HSE12 gives W₈Nb(1 0 0) surface (I4/mmm) (4.8-Å-thick slab) a calculated band gap E_g of 0.00 eV.

r2SCAN meta-GGA predicts that Cu₂La₃(1 0 1) surface (I4/mmm) (7.1-Å-thick slab) has a surface formation energy of 1.04 J/m².

r2SCAN meta-GGA gives GaOs₂Co₂ (Cm) a cell volume per atom of 12.5 Å^3/atom.

r2SCAN meta-GGA predicts that the O_N defect (6-fold site) in Hf₃SrN₄ (P6₃/mmc) (1/24 substitution) has a substitution energy E_sub of -1.35 eV.

MS-B86bl predicts that the neutral V_Si defect (site 4 of 5) in Ru₈GeSi₇ (P4/mmm) (32-atom cell, chemical potentials of the pure elements) (remark: doubtful: it includes the strain energy of another functional's geometry) has a formation enthalpy of 1.79 eV.

GAM gives Pd₈ON₁₅ (R-3) (closely spaced dopants) (remark: doubtful: it includes the strain energy of another functional's geometry) a defect–defect interaction energy (negative if attractive) of -0.785 eV.

PET-OMAD-S (machine-learned potential) predicts that the Ag_Au defect (12-fold site) in Au₅Pd₅Sr₂ (Pmmm) (1/10 substitution) has a substitution energy E_sub of 0.34 eV.

HSE06 hybrid DFT predicts that GeSiO₄ (Cmmm) has a calculated direct band gap of 5.383 eV.

rev-vdW-DF2 gives a neutral Si vacancy (site 2 of 5) in Ge4Si7C (R3) (24-atom cell, from the pure elements) (remark: doubtful: it includes the strain energy of another functional's geometry) a formation enthalpy of 1.38 eV.

DFT (PBEsol) predicts that the neutral Nb_W defect in W₄NbZr (F-43m) (24-atom cell, chemical potentials of the pure elements) has a formation enthalpy of 0.03 eV.

HSE06 hybrid DFT predicts that Co₃Si(1 0 0) surface (I4/mmm) (5.3-Å-thick slab) has a N(E) within ~0.2 eV of E_F of 0.230 states/eV per atom, a near-E_F spin polarization of 66.49 % and a largest local magnetic moment (spin contribution) of 1.804 Bohr magnetons.

r2SCAN meta-GGA gives the Mo_V defect (next to 4 Al and 8 V) in Al₃V₅ (C2/m) (1/20 substitution) a substitution energy E_sub of 0.15 eV.

HSE06 hybrid DFT predicts that Mo₄Ta₅ (P-3m1) has a N(E) within ~0.4 eV of E_F of 0.664 states/eV per atom.

rSCAN predicts that Cu₂PtY₃Cd₂Mg (Amm2) (remark: doubtful: it includes the strain energy of another functional's geometry) has a heat of formation of -0.50 eV atom⁻¹.

HSE12 predicts that RuMg₂H₆(1 1 1) surface (Fm-3m) (11.4-Å-thick slab) has a conduction band minimum below the vacuum level of 1.47 eV.

HSEsol predicts that CdCaBaPAs (Cmc2₁) has a calculated band gap E_g of 1.48 eV.

DFT-LDA predicts that the (010) surface of NbMo4 (Fmmm) (6.7 Å film) (remark: doubtful: it includes the strain energy of another functional's geometry) has a surface formation energy of 3.30 J/m².

r2SCAN meta-GGA predicts that the neutral V_Ta defect in Nb₅TaC₃ (R3) (supercell of 36 atoms) has a mean radial shift ⟨Δr⟩ of the defect's first neighbours (negative if inward) of 0.075 Å and a largest displacement magnitude among host-lattice atoms of 0.080 Å.

HSE06 hybrid DFT predicts that the neutral Cᵢ defect in Y₅CN₄ (R-3m) (30-atom cell, chemical potentials of the pure elements) (remark: doubtful: it includes the strain energy of another functional's geometry) has a formation enthalpy of -1.96 eV.

HSE06 hybrid DFT predicts that the Cd_Sn defect in Sn₆SiO₈ (I-4m2) (1/12 substitution) has a calculated largest gap near E_F of 1.361 eV and a calculated E_gap (HOMO-LUMO) of 1.361 eV.

PET-OMat-S (machine-learned potential) gives the (100) surface of Pb3Sn2S5 (C2/m) (10.6 Å film) a surface formation energy of 0.40 J/m².

r2SCAN+rVV10 gives the Bi_W defect in CrWO₄ (Cmmm) (1/4 substitution) (remark: not the ground state) a N(E) within ~0.4 eV of E_F of 0.079 states/eV per atom, a near-E_F spin polarization of 83.07 %, a cell spin magnetic moment of 13 Bohr magnetons and a largest local magnetic moment (spin contribution) of 2.528 Bohr magnetons.

r2SCAN+D3(BJ) predicts that the Au_S defect (site 1 of 3) in HfS₃ (P2₁/m) (1/24 substitution) has a unit-cell parameter a of 5.062 Å, a b lattice parameter of 3.588 Å, a cell parameter along the c axis of 9.002 Å, an average nearest-neighbor distance at the doped site of 2.353 Å and a change in cell volume per atom of -0.708 %.

r2SCAN meta-GGA gives the Br_Te defect (site 2 of 5) in Mo₃WSe₃Te₅ (P1) (1/10 substitution) (remark: doubtful: it includes the strain energy of another functional's geometry) a substitution energy E_sub of 0.55 eV.

HSE06 hybrid DFT gives a (001) film of Au4Cu2Zn3 (about 12 Å thick (on the ordered crystal's own axes), with Cd for the outermost Au) a N(E) within ~0.2 eV of E_F of 0.260 states/eV per atom.

DFT-LDA gives Ti₃ZrC₂S₂(11-20) surface (P3m1) (4.8-Å-thick slab) a N(E) within ~0.2 eV of E_F of 0.499 states/eV per atom.

r2SCAN meta-GGA predicts that the neutral Cuᵢ defect in Zn₂CuBa (R-3m) (supercell of 32 atoms) has a N(E) within ~0.4 eV of E_F of 0.537 states/eV per atom.

PBEsol+DMFT gives PdSrP (I4₁md) a largest local d moment surviving at long times in the paramagnet of 0.027 Bohr magnetons and a max. instantaneous d moment of 0.665 Bohr magnetons.

r2SCAN meta-GGA predicts that AlAcS₃ (C2/m) has a unit-cell parameter a of 12.12 Å, a b lattice parameter of 8.988 Å and a cell parameter along the c axis of 4.521 Å.

r2SCAN meta-GGA gives Sr6SeTe5 (C2/m) a heat of formation of -2.09 eV atom⁻¹.

PET-OMat-S (machine-learned potential) predicts that Ge substituting for P (next to 3 Al and 1 Ga) in Ga5Al3N6P2 (Cm) (1 in 4) has a substitution energy E_sub of 2.35 eV.

r2SCAN+rVV10 gives the Sb_S defect in Pt₄SSe₆Te (P1) (1/4 substitution) a substitution energy E_sub of 0.29 eV.